Computed values

When the etch step (*O)2Si(OH)2 + SF4(g) → (*O)2SiF(OH) + SF3(OH)(g) (SF4 replacing OH) on hydroxylated α-quartz SiO$_2$(0001) surface with a geminal silanol density of 9.7 OH/nm² (1.44 nm² surface cell) is calculated with ωB97M-V//r2SCAN+rVV10 with a CCSD(T) cluster correction (remark: r2SCAN+rVV10 missed its lab check on barriers), the TS energy relative to separated reactants is 0.83 eV.
We ran rev-vdW-DF2//r2SCAN+rVV10 on the ligand transfer F* + Zn(CH3)2 → CH3* + ZnF(CH3), which hands CH3 to a top In atom (originally bonded to 3 O and 3 F) on fluorinated bixbyite In$_2$O$_3$(111), F areal density 3.4 × 10¹⁴ cm⁻² (1.78 nm² surface cell) (remark: r2SCAN+rVV10 missed its lab check on barriers; a higher saddle may lie on the way; the barrier may be largely the molecule's release from another site) and found that its TS energy relative to separated reactants is 0.45 eV and its transition-state energy relative to the adsorbed products is 0.88 eV.
When the ligand transfer F* + Ga(CH3)3 → CH3* + GaF(CH3)2, which hands CH3 to a top Sn atom (originally bonded to 6 F) on (001) facet of SnF$_4$ (1.65 nm² surface cell) is calculated with r2SCAN+rVV10 (remark: this method missed its lab check on barriers), the TS energy relative to separated reactants is -0.15 eV and the transition-state energy relative to the adsorbed products is 2.17 eV.
When the reaction Si-H + H2S → Si-SH + H2 of one molecule with one Si-H bond in hydrogenated amorphous silicon, with 10% H (modelled as H12Si108) (at one 1.5 Å bond picked as typical, with the attacked Si bonded to 1 H and 3 Si, and the leaving H to 1 Si) is calculated with PBE0-D3(BJ) on r2SCAN+rVV10 geometries (remark: barely checked against measurements; a learned potential made the glass; some cells of the glass have a lower form; probably about 0.2 eV too low, to judge by coupled cluster on molecules), the barrier height ΔE‡ relative to the infinitely separated molecule and glass is 1.64 eV.
When the reaction Si-O + H2S → Si-SH + H-O of one molecule with one Si-O bond in non-crystalline HfSiO$_4$ (mean from a sample of 2 typical bonds) is calculated with r2SCAN+rVV10 (remark: barely checked against measurements; a learned potential made the glass; probably about 0.2 eV too low, to judge by coupled cluster on molecules; the search is unsure in glasses with a metal; the molecule may have easier ways to react; at some sites a higher saddle may lie on the way), the barrier height ΔE‡ relative to the infinitely separated molecule and glass is 2.25 eV and the activation energy relative to the molecule's lowest-energy state next to the bond is 2.24 eV.
When the reaction Ge-Se + H2O → Ge-OH + H-Se of one molecule with one Ge-Se bond in amorphous GeSe2 (lowest found in a search over such bonds) is calculated with r2SCAN on r2SCAN+rVV10 geometries (remark: barely checked against measurements; a learned potential made the glass; probably about 0.2 eV too low, to judge by coupled cluster on molecules), the barrier height ΔE‡ relative to the infinitely separated molecule and glass is 0.41 eV.
When the reaction In-O + NH3 → In-NH2 + H-O of one molecule with one In-O bond in non-crystalline InGaZnO$_4$ (one typical site: 2.14 Å bond, attacked In with 6 O neighbors, leaving O with 1 Ga and 2 In neighbors, angles to the bond 120° and 131°) is calculated with r2SCAN+rVV10 (remark: barely checked against measurements; a learned potential made the glass; other bonds change too; probably about 0.2 eV too low, to judge by coupled cluster on molecules; the search is unsure in glasses with a metal), the barrier height ΔE‡ relative to the infinitely separated molecule and glass is 2.06 eV and the activation energy relative to the molecule's lowest-energy state next to the bond is 0.42 eV.
We ran rev-vdW-DF2//r2SCAN+rVV10 on the etch step (*Si)2(*SiCl)SnCl + Cl2(g) → (*Si)(*SiCl)SnCl2 + *SiCl (Cl2 breaking the Sn-Si back bond; Sn in place of the reacting Si atom) on Si(100)-(2×1), with one Cl on each dimer atom (1.18 nm² cell) (remark: r2SCAN+rVV10 missed its lab check on barriers; a higher saddle may lie on the way; a lower path may exist) and found that its barrier height relative to the separated reactants is 0.23 eV.
We ran r2SCAN+rVV10 on the reaction Nb-O + CH3OH → Nb-OCH3 + H-O of one molecule with one Nb-O bond in non-crystalline Nb$_2$O$_5$ (one representative bond, d(Nb–O) = 2.15 Å, forming ∠Nb–O–Nb = 118° and 131°, attacked Nb bound to 6 O, leaving O to 3 Nb) (remark: barely checked against measurements; a learned potential made the glass; other bonds change too; probably about 0.2 eV too low, to judge by coupled cluster on molecules; the search is unsure in glasses with a metal; the attacked bond doesn't fully break) and found that its barrier height ΔE‡ relative to the infinitely separated molecule and glass is 1.69 eV.
We ran rev-vdW-DF2 on r2SCAN+rVV10 geometries on the reaction Si-O + HBr → Si-Br + H-O of one molecule with one Si-O bond in B- and P-doped silica glass with B:P:Si = 3:2:14 (simulated as Si$_{28}$B$_6$P$_4$O$_{75}$) (for a single site chosen for its low-energy transition state, bond length 1.62 Å, the Si under attack bound to 4 O and the departing O to 1 B and 1 Si at 123° to that bond) (remark: barely checked against measurements; the glass is a bond-switching model; probably about 0.2 eV too low, to judge by coupled cluster on molecules; a higher saddle may lie on the way) and found that its barrier height ΔE‡ relative to the infinitely separated molecule and glass is 0.65 eV and its activation energy relative to the molecule's lowest-energy state next to the bond is 0.88 eV.
When the reaction Hf-O + NH3 → Hf-NH2 + H-O of one molecule with one Hf-O bond in non-crystalline HfAl$_2$O$_5$ (one typical site: 2 Å bond, attacked Hf with 7 O neighbors, leaving O with 1 Al and 2 Hf neighbors, angles to the bond 103° and 121°) is calculated with r2SCAN on r2SCAN+rVV10 geometries (remark: barely checked against measurements; a learned potential made the glass; other bonds change too; probably about 0.2 eV too low, to judge by coupled cluster on molecules; the search is unsure in glasses with a metal; the attacked bond doesn't fully break), the barrier height ΔE‡ relative to the infinitely separated molecule and glass is 2.73 eV and the activation energy relative to the molecule's lowest-energy state next to the bond is 1.73 eV.
When the etch step (*Si)SiCl3 + Cl(g) → *Si• + SiCl4(g) (Cl• breaking the last Si-Si back bond; once the site has reacted with 2 Cl2) on Si$_{0.5}$Ge$_{0.5}$(100) (2×1) reconstruction with one Cl on each atom of the dimers (one Si at the site starts with bonds of 2.05, 2.06 and 2.06 Å to Cl and 2.46 Å to another Si, simulation cell of 1.22 nm²) is calculated with rev-vdW-DF2//r2SCAN+rVV10 (remark: r2SCAN+rVV10 missed its lab check on barriers; includes the strain of a crowded layer; one random arrangement of the alloy; semilocal DFT tends to lower or remove radicals' barriers; without the halogen atom's spin-orbit coupling), the TS energy relative to separated reactants is -0.20 eV.
When the reaction Zr-O + H2S → Zr-SH + H-O of one molecule with one Zr-O bond in non-crystalline ZrO$_2$ (mean from a sample of 2 typical bonds) is calculated with PBE0-D3(BJ) on r2SCAN+rVV10 geometries (remark: barely checked against measurements; a learned potential made the glass; probably about 0.2 eV too low, to judge by coupled cluster on molecules; the search is unsure in glasses with a metal; many such bonds gave no path; the molecule may have easier ways to react; at some sites the attacked bond doesn't fully break; at some sites a higher saddle may lie on the way), the barrier height ΔE‡ relative to the infinitely separated molecule and glass is 3.25 eV.
We ran PBE0-D3(BJ) on r2SCAN+rVV10 geometries on the reaction Si-O + HCl → Si-Cl + H-O of one molecule with one Si-O bond in amorphous SiOₓ with x = 1.75 (modelled as Si40O70) (lowest found in a search over such bonds) (remark: barely checked against measurements; the glass is a bond-switching model; probably about 0.2 eV too low, to judge by coupled cluster on molecules) and found that its barrier height ΔE‡ relative to the infinitely separated molecule and glass is 0.28 eV.
We ran PBE0-D3(BJ) on r2SCAN+rVV10 geometries on the reaction As-As + H2 → As-H + H-As of one molecule with one As-As bond in amorphous As2Se3 (at one 2.51 Å bond picked for a low transition state and as typical, with the attacked As bonded to 1 Se and 2 As, and the leaving As to 2 Se and 1 As at angles of 89° and 107° to the bond) (remark: barely checked against measurements; a learned potential made the glass; other bonds change too; probably about 0.2 eV too low, to judge by coupled cluster on molecules) and found that its barrier height ΔE‡ relative to the infinitely separated molecule and glass is 1.99 eV and its activation energy relative to the molecule's lowest-energy state next to the bond is 1.98 eV.
When the reaction Si-N + H2 → Si-H + H-N of one molecule with one Si-N bond in hydrogenated amorphous silicon carbonitride (a-SiCN:H, 21 at.% H, Si$_{46}$N$_{32}$C$_{26}$H$_{28}$ cell) (lowest located in a site search for this bond type) is calculated with PBE0-D3(BJ) on r2SCAN+rVV10 geometries (remark: barely checked against measurements; the glass is a bond-switching model; this glass's gap and easiest reactions may be those of defects; probably about 0.2 eV too low, to judge by coupled cluster on molecules), the barrier height ΔE‡ relative to the infinitely separated molecule and glass is 0.99 eV.